We ran r²SCAN with HSE06 band edges on phosphorus incorporated on the chromium sublattice in scheelite-type strontium chromate (remark: further charges may be stable) and found that its transition level ε(0/-1) measured from the VBM is 1.95 eV and its transition level ε(0/-1) measured down from the CBM is 1.90 eV.
We ran r²SCAN on Nb$_2$NiP(0 0 1) (P2$_1$/m) (Nb termination above P) and found that its outward relaxation of surface Nb atoms relative to the slab center is -0.38 Å.
We ran r²SCAN with HSE06 band edges on lithium incorporated on the magnesium sublattice in ordered Mg$_{0.25}$Zn$_{0.75}$Se (P$\bar{4}$3m) (remark: further charges may be stable) and found that its transition level ε(0/-1) measured from the VBM is 0.43 eV and its transition level ε(0/-1) measured down from the CBM is 2.20 eV.
When TiTaO$_4$ (Cmmm) is calculated with r²SCAN, the distance between the nearest tantalum and oxygen atoms is 1.99 Å and the distance between the nearest titanium and oxygen atoms is 2.00 Å.
When the (10-11) surface of CaNbO3 (R3c) (ending in half a plane of O over O and Ca) is calculated with r²SCAN, the vacuum work function is 1.8 eV.
When iron incorporated on the gallium sublattice in ordered Ga$_{0.25}$Al$_{0.75}$N (Pmn2$_1$) is calculated with r²SCAN with HSE06 band edges, the number of unpaired electrons (q = +2) is 3, the number of unpaired electrons (q = +1) is 4, the number of unpaired electrons (q = 0) is 5 and the number of unpaired electrons (q = -1) is 4.
When a missing lithium atom in CsLiCN$_2$ (P2/c) is calculated with r²SCAN with HSE06 band edges (remark: further charges may be stable), the ZPL (e⁻ capture at q = 0) is 3.14 eV, the lattice relaxation energy for electron capture by the 0 charge state is 0.80 eV, the mean phonon energy E$_{ph}$ for capture of an electron by the 0 charge state is 59 meV, the classical CC-diagram barrier to nonradiative electron trapping by a defect of charge 0 is 1.71 eV, the luminescence peak if a centre of charge 0 captures an electron radiatively is 2.34 eV and the luminescence band width at room temperature for capture of an electron by the defect with charge 0 is 0.57 eV.
When C$_8$H$_6$Br$_2$Cl$_2$CuN$_4$(1 0 0) (P2$_1$/c) (Br termination above Cl) is calculated with r²SCAN+rVV10, the μ$_{loc}$ (topmost Cu atoms) is 0.55 μB.
When La$_2$NiO$_3$F$_2$(0 1 0) (Cccm) (a half layer of O termination above F, from the bulk band edges) is calculated with r²SCAN+U, the VBM depth below vacuum is 5.9 eV.
We ran r²SCAN on ScTiSbO$_6$(0001) (P$\bar{3}$1c) (a half layer of Sc termination above 3 O) and found that its surface energy γ is 1.0 J m-2.
We ran r²SCAN with HSE06 band edges on carbon incorporated on the phosphorus sublattice in Ag$_3$Sn$_2$Si$_3$P$_6$ (I$\bar{4}$3m) (optimal growth conditions for forming the defect) and found that its formation energy with the Fermi level at midgap is 1.46 eV.
When a self-trapped electron in CdC4N2H4Cl2 (C2/m) is calculated with r²SCAN+rVV10, the self-trapping energy is 0.36 eV, the energy level below the conduction band minimum is 0.94 eV, the lattice deformation energy is 0.58 eV and the hopping energy barrier E$_{hop}$ is 0.09 eV.
When aluminum incorporated on the zinc sublattice in HgZn$_2$Te$_3$ (Cc) (4a (0.0, 0.42, 0.0)) is calculated with HSE, the transition level ε(+1/0) measured from the VBM is 1.44 eV and the transition level ε(+1/0) measured down from the CBM is 0.00 eV.
When SrNb$_8$O$_{14}$ (Pbam) is calculated with r²SCAN, the energy above the hull (EAH) is 0.0 meV/atom, the cohesive energy (E$_{coh}$) is 6.81 eV per atom and the ρ is 6.19 g/cm³.
We ran r²SCAN on a disordered solid solution of Zn$_{0.75}$Sn$_{0.25}$O (P6$_3$mc) (remark: The cell didn't keep the structure that is given, since its atoms moved up to 1.8 Å from their sites, so its values are those of a distorted form) and found that its heat of mixing is -8.0 meV/atom, its ΔH$_{mix}$/[x(1 − x)] is -0.086 eV per shared site, its ρ is 5.99 g/cm³ and its unit-cell volume increase over the Vegard value is -3.6 %.
When a disordered solid solution of Ge$_{0.933}$Mg$_{0.067}$Te (R3m) is calculated with r²SCAN+rVV10, the heat of mixing is 8.0 meV/atom, the ΔH$_{mix}$/[x(1 − x)] is 0.258 eV per shared site, the ρ is 6.04 g/cm³ and the unit-cell volume increase over the Vegard value is 0.0 %.
When K$_\text{i}$ migration in silicon (Fd$\bar{3}$m) (diamond-cubic, 1+ charge state) is calculated with r²SCAN, the migration barrier for 3D diffusion is 1.45 eV.
We ran r²SCAN on the (111) surface of W3Fe3N (Fd-3m) (ending in 3 Fe over 3 W) and found that its vacuum work function is 4.5 eV.
We ran r²SCAN on germanium incorporated on the silicon sublattice neighboring titanium incorporated on the silicon sublattice in 4H-silicon carbide and found that its ΔE relative to the closest pair (lowest found, q = 0, d = 4.36 Å) is -0.02 eV.
When Sr$_2$ZrO$_4$(1 1 1) (Pbam) (2 O termination above SrO, from the bulk band edges) is calculated with r²SCAN, the EA is 0.5 eV.
We ran HSE on AgPdF$_6$(1 1 1) (P$\bar{1}$) (0.5 F (out of AgPdF$_2$) termination above a half layer of F, a half layer of AgPdF$_2$, a half layer of F, 2 F, AgPdF$_{1.5}$ (out of AgPdF$_2$) and 2 F, from the bulk band edges) and found that its VBM depth below vacuum is 10.2 eV.
We ran r²SCAN+rVV10 on a disordered solid solution of Pb$_{0.889}$Mg$_{0.111}$Se (Fm$\bar{3}$m) and found that its heat of mixing is 19.9 meV/atom, its ΔH$_{mix}$/[x(1 − x)] is 0.404 eV per shared site, its ρ is 7.86 g/cm³ and its unit-cell volume increase over the Vegard value is 0.7 %.
When a missing oxygen atom in Sm$_2$O$_2$(CN$_2$) (P$\bar{3}$m1) is calculated with r²SCAN with HSE06 band edges (remark: further charges may be stable), the number of unpaired electrons (q = +2) is 0.00, the number of unpaired electrons (q = +1) is 1, the number of unpaired electrons (q = 0) is 0.00 and the number of unpaired electrons (q = -1) is 1.
We ran r²SCAN+rVV10 with HSE06 band edges on zirconium incorporated on the erbium sublattice in CsErCdTe$_3$ (Cmcm) and found that its non-4f unpaired-electron count for net charge +1 is 0.00, its non-4f unpaired-electron count for net charge 0 is 1 and its non-4f unpaired-electron count for net charge -1 is 2.
We ran r²SCAN on gadolinium titanate(0 1 0) (Cmc2$_1$) (O termination above Gd) and found that its isotropic surface stress f (tensile positive) is 1.3 N/m.
We ran r²SCAN on a random alloy of Ba3Ta1.25Nb3.75O15 (P4/mbm) and found that its formation energy from the elements is -3.2 eV per atom.
When a neutral missing chlorine atom in Hg$_3$Te$_2$Cl$_2$ (I2$_1$3) (at the Cl-rich extreme) is calculated with r²SCAN+rVV10, the unrelaxed defect formation energy is 2.78 eV.
We ran r²SCAN+rVV10 on W2SeS3 (P-6m2) and found that its formation energy from the elements is -0.8 eV per atom.
We ran HSE06 on a learned potential's paths on O migration by the vacancy mechanism in Ba4HfO6 (R-3c) (charge: -2, path: the easiest) and found that its activation barrier for hopping is 0.28 eV.
When Co/Sb site exchange in trirutile cobalt antimonate (charge: 0) is calculated with r²SCAN+U, the E$_f$ (close antisite pair) is 2.25 eV.
We ran r²SCAN on CaPd$_2$Ge$_2$(1 0 1) (I4/mmm) (a half layer of Ca termination above Pd) and found that its outward relaxation of surface Ca atoms relative to the slab center is -0.36 Å.
We ran r²SCAN on double perovskite Sr$_2$CaIrO$_6$(1 0 $\bar{1}$) (O termination above O and O, from the bulk band edges) and found that its VBM depth below vacuum is 5.4 eV.